Computed values

| Formula | Symmetry | System | Method | Remark | Result |
|---|---|---|---|---|---|
| Hf3Zr2C4N | Cm | -1% equibiaxial strain in (100) | PET-OMat-S (machine-learned potential) | - | energy relative to the unstrained structure 3.931 meV/atom; average of the two in-plane principal stresses (tension taken as positive) -5.155 GPa |
| YbMg2Sb2 | P-3m1 | +0.75% biaxial strain in the (0001) plane | PET-OMat-S (machine-learned potential) | doubtful: it relaxed to a cell whose proportions differ from the given one's by over 8% | energy relative to the unstrained structure 0.884 meV/atom; average of the two in-plane principal stresses (tension taken as positive) 0.700 GPa |
| YInN2 | P4/mmm | +2% biaxial (001) strain at constant perpendicular cell length | PET-OMat-S (machine-learned potential) | - | energy relative to the unstrained structure 11.19 meV/atom; average of the two in-plane principal stresses (tension taken as positive) 6.002 GPa |
| Ti2TaAlC2 | P6_3/mmc | -3.6% equibiaxial strain in (0001) | PET-OMat-S (machine-learned potential) | - | energy relative to the unstrained structure 45.09 meV/atom; average of the two in-plane principal stresses (tension taken as positive) -16.38 GPa |
| V6PtPd | P4/mmm | -0.5% equibiaxial strain in (001) | MACE-MPA-0 (machine-learned potential) | - | energy relative to the unstrained structure 0.314 meV/atom; average of the two in-plane principal stresses (tension taken as positive) -0.723 GPa |
| CuPt-ordered GaP0.5As0.5 | - | +3% uniaxial deformation along [0001], cell otherwise fixed | GFN1-xTB (tight binding) | - | energy relative to the unstrained structure 7.484 meV/atom; uniaxial stress (tension positive) 3.344 GPa |
| In6AlAs7 | Cm | +1.6% uniaxial deformation along [100], cell otherwise fixed | DFT (PBEsol) | - | energy relative to the unstrained structure 1.849 meV/atom; uniaxial stress (tension positive) 1.344 GPa |
| GeSi2N4 | P21/m | +2.4% uniaxial strain along [001], other dimensions held | PET-OMAD-S (machine-learned potential) | - | energy relative to the unstrained structure 7.213 meV/atom; uniaxial stress (tension positive) 8.612 GPa |
| Au3Pd2Cu2Al2 | P3m1 | uniaxial [0001] strain of -0.75% | SevenNet-0 (machine-learned potential) | - | energy relative to the unstrained structure 0.246 meV/atom; uniaxial stress (tension positive) -0.681 GPa |
| BN | P-6m2 | +2% biaxial strain in the (0001) plane | GFN1-xTB (tight binding) | - | energy relative to the unstrained structure 23.42 meV/atom; average of the two in-plane principal stresses (tension taken as positive) 19.39 GPa |
| hexagonal cadmium sulphide | - | +2% biaxial (10-10) strain at constant perpendicular cell length | Stillinger-Weber (force field) | - | energy relative to the unstrained structure 9.071 meV/atom; average of the two in-plane principal stresses (tension taken as positive) 2.824 GPa |
| W4SeS7 | R3m | +1% biaxial strain in the (0001) plane | DFT (LDA) | - | energy relative to the unstrained structure 3.139 meV/atom; average of the two in-plane principal stresses (tension taken as positive) 2.917 GPa |